Calculated properties

Al(CH3)2 adsorbed on Al-terminated RuAl(100) precovered with 1.9 chd per nm² (1.61 nm² cell, chd: 1,3-cyclohexadiene) was studied in optB88-vdW//rev-vdW-DF2 (remark: the same calculation in rev-vdW-DF2 missed its lab check on clean surfaces; the program warned about an electronic state; the clean surface's cell may differ in width), where its change in E_ads with respect to the pristine surface (positive = less strongly bound) equals -0.26 eV.

The reaction Si-C + H2S → Si-SH + H-C of one molecule with one Si-C bond in Si₃₂C₁₆O₄₈H₃₂ supercell representing OSG (SiCOH) with one CH₂ bridge per three oxygen bridges (at one 1.9 Å bond picked for a low product, with the attacked Si bonded to 1 O and 3 C, and the leaving C to 2 H and 2 Si at angles of 108°, 109° and 117° to the bond, at the transition state) was studied in r²SCAN+rVV10 (remark: the glass is a bond-switching model), where its magnitude of the imaginary frequency with all other glass atoms fixed equals 862 cm^-1, its distance between the attacked Si and the leaving C equals 2.31 angstrom, its separation between the Si under attack and the incoming molecule's S equals 2.39 angstrom, its separation between the incoming molecule's S and the transferred H equals 1.45 angstrom and its separation between the departing carbon and the hydrogen being transferred equals 1.64 angstrom.

Within hybrid DFT (HSE06), a defect pair of a B antisite on the N site and a B antisite on the N site (B_N–B_N) in h-boron nitride (at the measured lattice, charge -1, spin 1/2, about Cs symmetry, nucleus: B with 2 N at 1.43 to 1.44 Å and 1 B at 1.60 Å, 1.6 Å from the atom with the most spin, mean of 2 alike) (remark: in a test radical the isotropic part was over 25% off the all-electron value) is found to have a smallest-magnitude principal value of the ¹¹B hyperfine tensor of 7.85 MHz, a ¹¹B principal hyperfine component A2 (intermediate in magnitude) of 8.83 MHz, a principal ¹¹B hyperfine coupling constant with the largest absolute value of 24.1 MHz and a core polarisation term of the ¹¹B isotropic HFCC of -5.05 MHz.

Within hybrid DFT (HSE06), the oxygen-vacancy–fluorine complex near the interface of a-Al₂O₃-capped β-Ga₂O₃(2̄01) (1.0 Å into the amorphous Al2O3 from interface 2) (remark: one site in one model; shallow levels aren't counted) is found to have a stable charge across the gap of β-Ga2O3 of 1 e.

A hydroxyl's O at interstitial H (charge +1) in amorphous Ga-Zn oxide (Ga:Zn = 5:1) was studied in r²SCAN with half a core hole (remark: such values missed their lab check; a learned potential made the glass; some sites include a lasting rearrangement of the glass), where its O K-edge XAS onset shift versus the same atom in the defect-free cell, averaged over 24 sites with 2 Ga neighbours equals 1.96 eV, its O K-edge onset shift relative to the same atom without the defect, averaged over the 3 sites bonded to 2 Ga and 1 Zn equals 1.75 eV, its O K-edge onset shift relative to the same atom without the defect, averaged over the 4 sites bonded to 1 Ga and 1 Zn equals 1.73 eV, its first-moment (centroid) shift ΔE of the O K-edge absorption versus the same atom in the defect-free host, mean for 33 sites equals 1.38 eV, its O K-edge absorption centroid shift relative to the same atom without the defect, minimum over 33 sites equals 0.79 eV and its O K-edge absorption centroid shift relative to the same atom without the defect, maximum over 33 sites equals 2.18 eV.

An O atom (bonded to 4 Zn; 3.01 Å from the defect) at an O vacancy holding one H (charge +1; as H on metal; the missing O was bonded to 5 Zn; nearest metals Zn at 2.1 Å, Zn at 2.1 Å, Zn at 2.4 Å, Zn at 2.4 Å and Zn at 2.8 Å) in amorphous gallium zinc oxide with an atomic Ga:Zn ratio of 1:5 was studied in DFT (r2SCAN) (remark: not checked against measurements; a learned potential made the glass; without the cell's charged background, about 0.2 eV higher per unit of positive charge; with the core hole its sign may differ), where its initial-state ΔBE(O 1s) vs. the O mean in the defect-free film equals -0.12 eV and its initial-state ΔBE(O 1s) vs. the same atom without the defect equals -0.02 eV.

Substitutional Sn on the Ru site (Sn_Ru) in ruthenium monosilicide (space group Pm3̄m) (rich limits set by the pure elements or spontaneous vacancies, ignoring other compounds) was studied in RPBE on r²SCAN geometries (remark: not checked against measurements; may not be converged with the cell's size), where its Sn impurity formation energy in the Ru-rich limit, referenced to bulk Sn equals 4.98 eV and its Sn impurity formation energy in the Si-rich limit, referenced to bulk Sn equals 4.51 eV.

Within DFT (PBEsol), the band of the rock of CH3 bonded to C (mixed with the twist of CH2 bonded to C and three Mo; the lower in wavenumber of 2 such; one mode per cell) at the reacting site before the step Et* + H* → C2H6 (earlier: C2H6 dissociates at a bond to H) on bare Mo(110) (1.1 nm² cell) (remark: such values missed their lab check in r2SCAN+rVV10) is found to have a harmonic wavenumber of 910 cm^-1.

Within RPBE//rev-vdW-DF2, the reaction TiCpCl3* → Ti(cyclo[CCHCHCHCH])Cl3* + H* on Si/Ti-terminated C54-TiSi2(131) (axes a < b < c) (remark: this method puts whole depositions too far uphill; an adsorbate's ring lies on the surface, and has nearly left its metal; close to its periodic image, so may depend on the cell's size) is found to have a reaction energy with each species adsorbed separately of 0.40 eV.

Within hybrid DFT (HSE06), a vacancy of Mo next to interstitial H in 2H-MoS2 (space group P63/mmc) (2H polytype, at the measured lattice, charge -3, Cs symmetry, local vibrational mode: the 3rd highest of 3, a bend or wag of H across its bond to S) (remark: the structure may be metastable in r2SCAN) is found to have a harmonic wavenumber of 687 cm^-1.

Within HSE06 on r²SCAN+rVV10 geometries, antipolar o-HfO₂ (Pbca) with 6.25% In cation substitution compensated by 1.56% vacancies on the O sublattice (clamped to the polar phase's (111) plane at +2% biaxial strain, in its own lowest orientation, one quasi-random Hf30In2O63 cell) (remark: not checked against measurements) is found to have an energy relative to the polar orthorhombic Pca2_1 film of -4.7 meV per formula unit.

Within HISS, a defect pair of an interstitial H atom and substitutional C on the O site (Hᵢ–C_O) in α-alumina (net spin 0 μB at charge +1 and 1 μB at charge 0) (remark: a lower electronic state was found; one vibration describes it poorly; such values missed their lab check) is found to have a Huang–Rhys factor in charge state +1, starting from the geometry of charge state 0 of 26, a ħω_eff, charge state q = +1, along the +1/0 configuration coordinate of 74 meV, a Huang–Rhys factor in charge state 0, starting from the geometry of charge state +1 of 83 and a ħω_eff, charge state q = 0, along the +1/0 configuration coordinate of 62 meV.